Relaxed structures from a DFT study of interstitial H near the interface of SiO2 on the polar faces of 4H-SiC (model 3)

They can include metastable forms and reference structures, such as a clean host or a free molecule. Learned potentials proposed many of the starting structures, and made any amorphous part.

A periodic cell (C91H9O62Si119, charge -1), relaxed in r2SCAN:
281
Lattice="11.0972 0 0 -0.4268 11.089 0 -0.2774 0.1456 26.3739" pbc="T T T"
C 4.127 4.488 0.592
C 3.279 7.477 0.575
C 0.043 0.044 0.731
C 8.037 0.781 0.656
C 5.034 1.516 0.681
C 1.964 2.175 0.735
C 10.134 3.003 0.71
C 7.138 3.755 0.66
C 1.159 5.212 0.727
C 6.319 6.701 0.741
C 5.515 9.637 0.661
C 9.304 5.957 0.773
C 0.338 8.164 0.775
C 8.517 8.976 0.804
C 2.42 10.401 0.824
Si 3.721 2.742 1.222
Si 9.777 1.255 1.263
Si 6.741 2.018 1.297
Si 0.731 3.488 1.32
Si 8.854 4.233 1.306
Si 5.855 4.973 1.292
Si 2.87 5.73 1.254
Si 8.036 7.195 1.327
Si 5.019 7.932 1.287
Si 4.194 10.875 1.27
Si -0.099 6.447 1.354
Si 2.034 8.649 1.362
Si 10.236 9.437 1.395
Si 7.181 10.177 1.356
Si 1.63 0.534 1.606
C 3.729 2.748 3.147
C 9.736 1.266 3.184
C 6.732 2.011 3.182
C 0.752 3.486 3.209
C 8.861 4.226 3.197
C 5.866 4.969 3.177
C 2.891 5.718 3.161
C -0.09 6.448 3.235
C 8.025 7.206 3.21
C 5.018 7.93 3.18
C 2.047 8.655 3.245
C 7.173 10.154 3.223
C 4.176 10.876 3.182
C 10.185 9.415 3.269
C 1.62 0.531 3.394
Si 6.308 0.287 3.839
Si 8.445 2.499 3.825
Si 5.442 3.244 3.809
Si 2.464 3.986 3.813
Si 10.572 4.724 3.848
Si 7.584 5.465 3.825
Si 4.592 6.203 3.817
Si 6.735 8.422 3.834
Si 3.35 1.035 3.876
Si 0.318 1.781 3.896
Si 1.618 6.932 3.861
Si 9.734 7.685 3.869
Si 3.75 9.157 3.851
Si 0.776 9.873 3.94
Si 8.887 10.642 3.864
C 6.309 0.282 5.728
C 8.442 2.502 5.719
C 5.448 3.243 5.706
C 2.468 3.979 5.71
C 10.58 4.725 5.738
C 7.587 5.465 5.719
C 4.598 6.202 5.708
C 1.622 6.936 5.749
C 6.738 8.417 5.72
C 3.751 9.158 5.742
C 3.336 1.029 5.758
C 0.327 1.773 5.772
C 9.732 7.684 5.755
C 0.773 9.885 5.81
C 8.879 10.636 5.752
Si 6.73 2.01 6.345
Si 5.875 4.971 6.341
Si 1.618 0.539 6.407
Si 9.718 1.275 6.377
Si 3.747 2.755 6.364
Si 0.765 3.498 6.38
Si 8.872 4.232 6.351
Si 2.897 5.696 6.354
Si -0.086 6.45 6.381
Si 8.022 7.191 6.363
Si 5.035 7.923 6.351
Si 2.054 8.653 6.415
Si 10.153 9.403 6.415
Si 7.167 10.137 6.367
Si 4.18 10.879 6.379
C 9.717 1.275 8.243
C 6.725 2.007 8.223
C 3.738 2.749 8.241
C 8.879 4.239 8.228
C 5.874 4.971 8.224
C 2.896 5.686 8.228
C 8.033 7.195 8.242
C 5.043 7.917 8.224
C 1.61 0.537 8.292
C 0.768 3.498 8.265
C -0.078 6.46 8.261
C 2.061 8.646 8.308
C 10.158 9.409 8.297
C 7.166 10.129 8.25
C 4.169 10.873 8.255
Si 7.165 3.74 8.834
Si 10.987 0.055 8.935
Si 8.012 0.772 8.862
Si 5.007 1.516 8.873
Si 2.042 2.265 8.934
Si 10.151 2.995 8.874
Si 4.164 4.461 8.88
Si 1.193 5.227 8.905
Si 9.315 5.971 8.88
Si 6.333 6.698 8.862
Si 3.354 7.388 8.869
Si 8.457 8.91 8.939
Si 5.452 9.641 8.881
Si 2.463 10.383 8.932
Si 0.344 8.178 8.953
C 7.99 0.769 10.733
C 7.168 3.744 10.696
C 6.365 6.694 10.739
C 3.473 7.256 10.729
C 10.943 0.106 10.82
C 4.995 1.512 10.754
C 2.031 2.29 10.835
C 10.144 3.002 10.752
C 4.167 4.44 10.772
C 1.189 5.24 10.804
C 9.335 5.979 10.763
C 0.289 8.178 10.832
C 8.457 8.918 10.842
C 5.438 9.633 10.765
C 2.46 10.458 10.799
H 2.756 8 11.066
Si 6.714 2.015 11.285
Si 8.883 4.253 11.312
Si 5.885 4.974 11.303
Si 9.651 1.304 11.425
Si 0.739 3.518 11.412
Si 8.055 7.17 11.434
Si 5.081 7.892 11.383
Si 7.154 10.133 11.389
Si 4.16 10.871 11.396
Si 1.558 0.538 11.494
Si 3.754 2.748 11.466
Si 2.897 5.643 11.462
Si -0.071 6.483 11.459
Si 10.204 9.487 11.579
Si 1.514 9.203 11.805
C 6.705 2.008 13.096
C 8.901 4.269 13.137
C 5.851 4.997 13.121
C 0.695 3.547 13.294
C 5.025 7.888 13.261
C 7.116 10.127 13.269
C 4.168 10.891 13.28
C 1.592 0.668 13.385
C 9.598 1.317 13.358
C 2.864 5.684 13.424
C -0.067 6.512 13.384
C 8.023 7.118 13.366
C 3.791 2.792 13.457
C 2.075 8.738 13.547
C 10.086 9.477 13.541
Si 6.297 0.344 13.771
Si 6.737 8.365 13.845
Si 3.343 1.045 13.941
Si 0.22 1.833 13.866
Si 8.275 2.666 13.86
Si 5.639 3.312 13.889
Si 10.51 4.788 13.885
Si 7.53 5.281 13.878
Si 4.625 6.15 13.857
Si 2.379 3.926 14.039
Si 1.647 7.003 14.044
Si 9.698 7.702 14.036
Si 3.846 9.166 13.972
Si 8.745 10.68 14.019
Si 0.757 10.038 14.058
C 7.154 3.744 15.109
O 6.395 0.569 15.393
O 0.032 1.927 15.479
O 10.226 4.863 15.528
O 4.83 5.948 15.478
H 9.698 7.617 15.519
O 6.71 8.265 15.476
O 3.429 0.848 15.566
O 4.231 9.143 15.609
O 2.035 3.662 15.682
O 1.764 7.135 15.695
O 0.95 10.303 15.746
O 8.418 10.736 15.657
H 7.162 3.736 16.195
Si 0.993 2.678 16.529
Si 5.553 8.751 16.498
Si 7.062 11.136 16.457
Si 2.369 0.192 16.597
Si 10.51 4.906 17.113
Si 4.71 6.052 17.074
O 1.697 1.486 17.347
Si 1.864 6.747 17.253
O 6.283 9.966 17.294
O 7.837 1.248 17.467
O -0.011 3.454 17.54
O 3.186 5.878 17.537
O 5.226 7.532 17.515
O 0.585 5.878 17.575
O 5.518 4.86 17.795
O 2.703 10.556 17.821
O 9.306 5.518 18.023
O 1.83 7.868 18.426
Si 7.576 1.684 18.972
O 7.039 3.204 19.074
Si 5.716 4.123 19.215
Si 9.624 6.284 19.441
O 10.502 7.666 19.441
Si 2.576 10.544 19.426
O 4.46 3.19 19.638
O 6.505 0.697 19.704
Si 0.91 8.23 19.719
O 8.982 1.589 19.776
O 3.83 9.627 19.921
O 1.156 9.841 19.855
O 8.176 6.684 20.023
O 3.07 0.944 20.082
O 10.418 5.181 20.349
O 5.95 5.256 20.344
O 5.896 7.909 20.513
Si 3.845 2.192 20.769
Si 6.766 6.577 20.788
Si 4.774 8.951 21.041
O 1.357 7.627 21.172
Si 6.269 0.617 21.317
Si 9.053 1.682 21.38
O 5.028 1.575 21.695
O 2.907 3.052 21.759
O 9.421 3.18 21.814
Si 10.351 4.495 21.808
O 5.559 10.179 21.773
O 10.131 0.652 21.993
O 7.608 1.233 21.991
O 3.82 8.123 22.041
O 2.794 5.699 22.088
Si 2.47 7.276 22.293
O 0.685 4.153 22.448
O 7.093 6.403 22.371
Si 2.288 4.259 22.626
O 9.626 5.557 22.764
O 8.746 9.631 23.243
Si 8.243 6 23.422
Si 9.508 11.051 23.434
O 2.021 7.593 23.856
O -0.119 11.011 24.101
O 2.699 4.192 24.207
O 8.672 7.275 24.3
Si 8.064 8.738 24.411
O 9.038 0.826 24.454
O 7.754 4.914 24.484
O 6.458 8.616 24.507
O 7.154 2.426 24.648
O 5.274 4.113 24.596
O 4.087 6.399 24.744
O 3.968 9.105 24.673
O 5.966 11.101 24.653
Si 3.177 7.725 25.044
Si 3.919 4.817 25.102
Si 7.6 0.988 25.18
Si 6.756 3.869 25.186
Si 5.392 9.671 25.182
Si 0.829 0.381 25.552
O 1.371 1.955 25.687
O 8.549 9.436 25.777
O 1.752 10.536 25.771
H 4.763 1.643 25.957
H 9.89 3.17 25.985
H 0.829 5.353 26.002
H 6.059 6.844 26.02
H 9.065 6.117 26.058
H 0.06 8.322 26.052

A periodic cell (C91H9O62Si119, net moment 1 μB), relaxed in r2SCAN:
281
Lattice="11.0972 0 0 -0.4268 11.089 0 -0.2774 0.1456 26.3739" pbc="T T T"
C 4.122 4.498 0.592
C 3.271 7.487 0.577
C 0.036 0.055 0.734
C 8.03 0.79 0.659
C 5.028 1.527 0.684
C 1.958 2.186 0.737
C 10.127 3.014 0.714
C 7.133 3.766 0.664
C 1.152 5.223 0.729
C 6.311 6.71 0.745
C 5.507 9.647 0.663
C 9.296 5.969 0.779
C 0.331 8.175 0.777
C 8.508 8.985 0.807
C 2.414 10.412 0.828
Si 3.715 2.754 1.22
Si 9.77 1.265 1.261
Si 6.736 2.029 1.297
Si 0.724 3.499 1.32
Si 8.847 4.244 1.308
Si 5.849 4.983 1.291
Si 2.864 5.741 1.251
Si 8.027 7.205 1.329
Si 5.011 7.943 1.286
Si 4.187 10.886 1.268
Si -0.106 6.458 1.353
Si 2.027 8.66 1.361
Si 10.227 9.448 1.392
Si 7.172 10.186 1.357
Si 1.623 0.546 1.606
C 9.728 1.277 3.188
C 6.726 2.022 3.187
C 3.721 2.761 3.151
C 0.745 3.499 3.214
C 8.853 4.237 3.202
C 5.858 4.981 3.181
C 2.883 5.73 3.164
C -0.099 6.46 3.237
C 8.014 7.217 3.216
C 5.008 7.942 3.183
C 2.038 8.667 3.248
C 7.164 10.164 3.229
C 4.168 10.889 3.185
C 10.175 9.427 3.269
C 1.613 0.545 3.396
Si 6.3 0.299 3.837
Si 8.438 2.509 3.825
Si 5.436 3.256 3.808
Si 2.457 4 3.814
Si 10.564 4.735 3.846
Si 7.575 5.476 3.825
Si 4.583 6.216 3.817
Si 6.722 8.432 3.837
Si 3.743 9.169 3.847
Si 3.343 1.048 3.873
Si 0.31 1.794 3.895
Si 1.609 6.944 3.857
Si 9.724 7.697 3.865
Si 0.765 9.887 3.931
Si 8.878 10.653 3.862
C 6.301 0.294 5.732
C 8.436 2.511 5.726
C 5.442 3.256 5.71
C 2.461 3.997 5.718
C 10.571 4.737 5.74
C 7.578 5.475 5.724
C 4.588 6.217 5.715
C 6.721 8.427 5.733
C 3.742 9.174 5.742
C 3.329 1.044 5.762
C 0.32 1.788 5.776
C 1.611 6.95 5.751
C 9.717 7.696 5.756
C 0.758 9.903 5.804
C 8.869 10.647 5.756
Si 6.723 2.022 6.343
Si 8.863 4.242 6.349
Si 5.866 4.984 6.341
Si 1.61 0.553 6.397
Si 9.713 1.284 6.377
Si 3.741 2.773 6.361
Si 0.757 3.514 6.378
Si 2.89 5.718 6.357
Si -0.1 6.463 6.371
Si 8.007 7.2 6.361
Si 5.013 7.935 6.364
Si 2.042 8.673 6.391
Si 10.143 9.414 6.406
Si 7.156 10.148 6.364
Si 4.172 10.893 6.375
C 6.721 2.018 8.227
C 3.734 2.769 8.246
C 8.87 4.244 8.233
C 5.865 4.984 8.23
C 2.897 5.709 8.241
C 8.01 7.202 8.247
C 1.604 0.557 8.293
C 9.717 1.279 8.255
C 0.762 3.515 8.27
C -0.112 6.467 8.253
C 5.008 7.932 8.255
C 2.042 8.697 8.272
C 10.147 9.416 8.299
C 7.157 10.139 8.254
C 4.165 10.892 8.259
Si 7.156 3.751 8.833
Si 10.989 0.054 8.927
Si 8.008 0.781 8.859
Si 5.005 1.535 8.868
Si 2.039 2.285 8.915
Si 10.148 3.003 8.872
Si 4.157 4.484 8.882
Si 1.183 5.255 8.908
Si 9.293 5.977 8.876
Si 6.305 6.712 8.865
Si 3.29 7.434 8.916
Si 0.343 8.182 8.942
Si 8.445 8.914 8.917
Si 5.444 9.654 8.881
Si 2.459 10.408 8.911
H 1.614 6.964 9.674
C 8 0.769 10.734
C 7.159 3.754 10.698
C 6.316 6.714 10.746
C 10.98 0.066 10.842
C 4.993 1.534 10.754
C 2.043 2.287 10.827
C 10.145 2.992 10.754
C 4.145 4.488 10.781
C 1.172 5.235 10.828
C 9.315 5.983 10.766
C 3.303 7.435 10.847
C 8.452 8.906 10.835
C 5.441 9.65 10.769
C 2.453 10.407 10.81
C 0.329 8.215 10.882
Si 6.72 2.021 11.285
Si 8.877 4.246 11.312
Si 5.873 4.985 11.309
Si 1.604 0.559 11.441
Si 9.664 1.293 11.428
Si 0.735 3.507 11.419
Si 8.021 7.16 11.438
Si 5.03 7.922 11.397
Si 7.152 10.139 11.389
Si 4.17 10.892 11.392
Si 3.759 2.778 11.468
Si 2.875 5.696 11.491
Si -0.095 6.478 11.48
Si 2.048 8.705 11.508
Si 10.14 9.444 11.523
C 6.714 2.002 13.096
C 8.903 4.258 13.136
C 5.855 4.991 13.127
C 1.604 0.592 13.326
C 0.706 3.52 13.3
C 5.028 7.887 13.272
C 7.137 10.115 13.266
C 4.188 10.887 13.277
C 9.611 1.304 13.356
C 2.865 5.679 13.448
C -0.066 6.49 13.398
C 8.025 7.115 13.369
C 2.079 8.728 13.44
C 3.79 2.785 13.452
C 10.15 9.466 13.489
Si 6.32 0.338 13.776
Si 0.237 1.797 13.85
Si 3.359 1.028 13.921
Si 8.281 2.658 13.864
Si 5.646 3.304 13.895
Si 10.51 4.761 13.895
Si 7.535 5.27 13.887
Si 4.634 6.144 13.872
Si 6.74 8.358 13.853
Si 1.649 7 14.046
Si 9.711 7.689 14.028
Si 3.854 9.167 13.971
Si 8.774 10.668 14.006
Si 2.387 3.916 14.051
Si 0.803 9.998 14.077
C 7.162 3.732 15.114
O 6.437 0.559 15.393
O 3.421 0.849 15.546
O 0.09 1.865 15.464
O 10.204 4.822 15.526
O 4.859 5.946 15.484
H 9.694 7.656 15.511
O 6.701 8.26 15.48
O 4.222 9.15 15.605
O 8.45 10.687 15.641
O 2.047 3.638 15.685
O 1.776 7.201 15.683
O 1.011 10.248 15.724
H 7.168 3.726 16.199
Si 1.012 2.647 16.531
Si 5.544 8.752 16.503
Si 7.101 11.11 16.459
Si 2.4 0.17 16.601
Si 10.509 4.88 17.111
Si 4.711 6.049 17.081
Si 1.865 6.753 17.236
O 1.705 1.447 17.348
O 6.292 9.958 17.289
O 7.9 1.212 17.466
O 0 3.428 17.524
O 0.586 5.873 17.505
O 3.176 5.864 17.495
O 5.203 7.538 17.517
O 5.519 4.867 17.805
O 2.732 10.531 17.814
O 9.318 5.491 18.03
O 1.834 7.85 18.423
Si 7.602 1.669 18.965
O 7.044 3.183 19.023
Si 5.729 4.104 19.213
Si 9.63 6.267 19.449
O 10.511 7.647 19.426
Si 2.589 10.529 19.427
O 4.471 3.171 19.628
O 6.531 0.681 19.692
Si 0.913 8.219 19.719
O 9 1.604 19.781
O 1.162 9.83 19.835
O 3.841 9.614 19.92
O 8.182 6.673 20.022
O 3.073 0.936 20.065
O 5.98 5.219 20.354
O 10.431 5.169 20.353
O 5.888 7.874 20.512
Si 3.852 2.179 20.762
Si 6.775 6.554 20.796
Si 4.783 8.933 21.044
O 1.36 7.623 21.169
Si 6.283 0.6 21.306
Si 9.057 1.689 21.389
O 5.032 1.547 21.679
O 2.922 3.047 21.752
O 9.415 3.188 21.829
Si 10.36 4.493 21.819
O 5.584 10.159 21.76
O 10.134 0.658 21.999
O 7.61 1.232 21.986
O 3.819 8.123 22.047
O 2.794 5.696 22.089
Si 2.47 7.273 22.296
O 0.695 4.137 22.447
O 7.106 6.391 22.377
Si 2.298 4.25 22.623
O 9.648 5.571 22.768
O 8.738 9.637 23.247
Si 8.261 6 23.429
Si 9.503 11.056 23.438
O 2.014 7.597 23.855
O -0.124 11.014 24.106
O 2.711 4.187 24.205
O 8.671 7.28 24.308
Si 8.058 8.742 24.414
O 9.033 0.834 24.457
O 7.783 4.905 24.489
O 6.451 8.616 24.512
O 5.286 4.142 24.595
O 7.139 2.429 24.653
O 4.079 6.41 24.747
O 3.96 9.115 24.675
O 5.963 11.103 24.653
Si 3.168 7.735 25.043
Si 3.921 4.826 25.099
Si 7.594 0.992 25.18
Si 6.763 3.879 25.186
Si 5.386 9.675 25.181
Si 0.823 0.392 25.553
O 1.364 1.966 25.69
O 8.538 9.444 25.781
O 1.747 10.547 25.776
H 4.758 1.656 25.959
H 9.881 3.183 25.989
H 0.821 5.363 26.004
H 6.052 6.854 26.023
H 9.054 6.129 26.064
H 0.054 8.332 26.053

A periodic cell (C91H9O62Si119, net moment 1 μB), relaxed in r2SCAN:
281
Lattice="11.0972 0 0 -0.4268 11.089 0 -0.2774 0.1456 26.3739" pbc="T T T"
C 4.127 4.498 0.584
C 3.276 7.487 0.571
C 0.04 0.054 0.73
C 8.035 0.791 0.653
C 5.033 1.529 0.673
C 1.961 2.186 0.73
C 10.13 3.012 0.709
C 7.138 3.764 0.657
C 1.156 5.221 0.72
C 6.315 6.709 0.736
C 5.512 9.647 0.655
C 9.298 5.965 0.769
C 0.333 8.174 0.767
C 8.511 8.985 0.8
C 2.418 10.413 0.82
Si 3.719 2.753 1.212
Si 2.867 5.739 1.243
Si 9.774 1.264 1.258
Si 6.74 2.028 1.291
Si 0.727 3.499 1.314
Si 8.851 4.242 1.304
Si 5.854 4.981 1.281
Si -0.105 6.456 1.341
Si 8.032 7.203 1.319
Si 5.016 7.942 1.278
Si 7.176 10.187 1.35
Si 4.192 10.889 1.257
Si 2.029 8.66 1.351
Si 10.23 9.447 1.385
Si 1.628 0.547 1.6
C 3.726 2.76 3.142
C 9.732 1.276 3.186
C 6.73 2.022 3.183
C 0.746 3.498 3.208
C 8.857 4.236 3.2
C 5.865 4.977 3.169
C 2.886 5.728 3.154
C -0.1 6.458 3.223
C 8.021 7.214 3.206
C 5.014 7.942 3.174
C 2.039 8.668 3.237
C 7.168 10.167 3.22
C 4.173 10.894 3.171
C 10.176 9.425 3.263
C 1.617 0.547 3.39
Si 6.303 0.299 3.832
Si 8.441 2.509 3.824
Si 5.439 3.256 3.802
Si 2.459 3.995 3.803
Si 10.567 4.736 3.843
Si 7.579 5.475 3.82
Si 4.59 6.211 3.799
Si 1.605 6.942 3.839
Si 6.733 8.434 3.822
Si 3.747 9.176 3.828
Si 3.347 1.049 3.868
Si 0.313 1.794 3.892
Si 9.728 7.695 3.861
Si 0.765 9.89 3.922
Si 8.881 10.653 3.858
C 6.304 0.295 5.73
C 8.439 2.511 5.726
C 5.445 3.254 5.708
C 2.463 3.99 5.701
C 10.574 4.737 5.743
C 7.582 5.474 5.722
C 4.602 6.204 5.69
C 1.595 6.944 5.724
C 6.737 8.43 5.708
C 3.748 9.192 5.716
C 3.332 1.046 5.76
C 0.323 1.788 5.776
C 9.722 7.693 5.757
C 0.758 9.906 5.79
C 8.872 10.647 5.754
Si 6.726 2.021 6.342
Si 8.866 4.242 6.35
Si 5.869 4.981 6.335
Si 2.889 5.721 6.323
Si 5.02 7.937 6.315
Si 1.613 0.55 6.395
Si 9.716 1.284 6.376
Si 3.742 2.775 6.359
Si 0.762 3.515 6.375
Si -0.095 6.463 6.376
Si 8.01 7.201 6.356
Si 2.049 8.664 6.359
Si 10.148 9.414 6.401
Si 7.159 10.146 6.358
Si 4.174 10.896 6.369
C 6.72 2.018 8.23
C 3.735 2.769 8.25
C 8.872 4.248 8.237
C 5.861 4.986 8.234
C 2.873 5.667 8.228
C 8.02 7.2 8.248
C 5.085 7.952 8.217
C 1.607 0.553 8.297
C 9.718 1.28 8.256
C 0.763 3.514 8.273
C -0.082 6.474 8.28
Si 3.329 7.445 8.261
C 2.001 8.711 8.267
C 10.147 9.417 8.3
C 7.16 10.142 8.253
C 4.162 10.885 8.263
Si 7.155 3.753 8.837
Si 10.991 0.056 8.929
Si 8.01 0.782 8.86
Si 5.002 1.533 8.872
Si 2.04 2.282 8.919
Si 10.147 3.003 8.874
Si 4.153 4.485 8.896
Si 1.184 5.236 8.92
Si 9.304 5.979 8.882
Si 6.318 6.708 8.87
Si 8.443 8.915 8.917
Si 5.451 9.661 8.886
Si 2.457 10.401 8.925
Si 0.331 8.197 8.951
H 3.051 7.344 10.051
C 7.996 0.768 10.736
C 7.154 3.755 10.705
C 10.977 0.063 10.845
C 4.988 1.53 10.762
C 2.039 2.285 10.835
C 10.143 2.993 10.759
C 4.134 4.492 10.801
C 1.177 5.242 10.832
C 9.314 5.984 10.773
C 6.306 6.714 10.755
C 8.448 8.904 10.838
C 5.432 9.643 10.777
C 2.448 10.395 10.83
C 0.334 8.211 10.883
C 3.269 7.422 11.118
Si 6.716 2.02 11.29
Si 8.875 4.247 11.319
Si 5.866 4.984 11.322
Si 9.66 1.292 11.43
Si 0.733 3.511 11.426
Si 8.017 7.16 11.446
Si 5.035 7.923 11.439
Si 7.148 10.137 11.395
Si 4.164 10.887 11.406
Si 1.598 0.557 11.453
Si 3.753 2.773 11.481
Si -0.091 6.479 11.479
Si 10.139 9.439 11.525
Si 2.853 5.657 11.58
Si 2.011 8.723 11.591
C 6.709 2.001 13.102
C 8.901 4.259 13.144
C 5.848 4.99 13.141
C 1.595 0.588 13.34
C 0.704 3.519 13.312
C 5.032 7.888 13.312
C 7.132 10.115 13.273
C 4.182 10.884 13.294
C 9.605 1.303 13.356
C -0.068 6.492 13.4
C 8.021 7.114 13.379
C 3.783 2.778 13.472
C 2.856 5.657 13.52
C 2.059 8.739 13.508
C 10.142 9.466 13.493
Si 6.316 0.338 13.785
Si 3.349 1.022 13.939
Si 0.228 1.796 13.856
Si 8.278 2.656 13.868
Si 5.642 3.3 13.906
Si 10.509 4.764 13.903
Si 7.531 5.268 13.897
Si 4.635 6.141 13.905
Si 6.742 8.36 13.878
Si 9.708 7.688 14.032
Si 3.851 9.169 14.007
Si 8.768 10.669 14.009
Si 2.377 3.9 14.092
Si 1.634 6.995 14.087
Si 0.782 10.005 14.113
C 7.162 3.728 15.122
O 6.433 0.56 15.402
O 0.072 1.85 15.469
O 10.222 4.844 15.536
O 4.887 5.952 15.512
H 9.695 7.655 15.515
O 6.72 8.274 15.505
O 3.397 0.837 15.564
O 4.229 9.15 15.637
O 8.45 10.696 15.645
O 2.025 3.615 15.72
O 1.731 7.185 15.725
O 0.967 10.259 15.758
H 7.17 3.721 16.208
Si 5.559 8.759 16.529
Si 7.103 11.121 16.467
Si 2.375 0.169 16.625
Si 0.976 2.629 16.553
Si 10.505 4.876 17.127
Si 4.73 6.059 17.107
Si 1.86 6.733 17.273
O 6.302 9.972 17.309
O 1.676 1.439 17.377
O 7.9 1.229 17.468
O -0.057 3.4 17.53
O 3.194 5.876 17.513
O 5.226 7.546 17.544
O 0.616 5.81 17.568
O 5.533 4.872 17.828
O 2.715 10.527 17.828
O 9.313 5.515 18.022
O 1.822 7.841 18.448
Si 7.606 1.673 18.972
O 7.052 3.188 19.045
Si 5.732 4.103 19.232
O 10.497 7.654 19.438
Si 2.581 10.527 19.442
Si 9.618 6.273 19.452
O 4.473 3.165 19.631
O 6.534 0.682 19.694
Si 0.9 8.219 19.739
O 9.006 1.601 19.783
O 3.836 9.614 19.925
O 1.155 9.829 19.855
O 8.167 6.67 20.02
O 3.069 0.934 20.076
O 10.415 5.167 20.349
O 5.971 5.213 20.38
O 5.878 7.87 20.519
Si 3.854 2.176 20.769
Si 6.767 6.553 20.806
Si 4.777 8.933 21.05
O 1.341 7.621 21.189
Si 6.286 0.598 21.308
Si 9.062 1.687 21.39
O 5.036 1.545 21.683
O 2.926 3.048 21.756
O 9.414 3.187 21.833
Si 10.357 4.492 21.816
O 5.583 10.158 21.762
O 10.141 0.658 21.996
O 7.615 1.226 21.987
O 2.793 5.697 22.088
O 3.807 8.127 22.051
Si 2.463 7.272 22.304
O 0.696 4.137 22.439
O 7.109 6.401 22.385
Si 2.297 4.252 22.622
O 9.651 5.572 22.767
O 8.742 9.636 23.241
Si 8.266 6.003 23.431
Si 9.508 11.054 23.434
O 2.011 7.593 23.863
O -0.12 11.01 24.101
O 2.711 4.189 24.203
O 8.679 7.282 24.31
Si 8.061 8.743 24.409
O 9.039 0.833 24.453
O 7.786 4.906 24.487
O 6.455 8.616 24.503
O 7.145 2.429 24.644
O 5.289 4.14 24.588
O 5.969 11.103 24.646
O 4.084 6.41 24.74
O 3.964 9.114 24.67
Si 3.173 7.734 25.042
Si 3.925 4.827 25.093
Si 7.6 0.992 25.174
Si 6.766 3.876 25.18
Si 5.39 9.675 25.174
Si 0.826 0.392 25.547
O 1.365 1.967 25.683
O 8.539 9.448 25.775
O 1.751 10.55 25.769
H 4.767 1.661 25.948
H 9.883 3.18 25.985
H 0.825 5.358 25.995
H 6.057 6.854 26.014
H 0.054 8.334 26.043
H 9.053 6.119 26.054
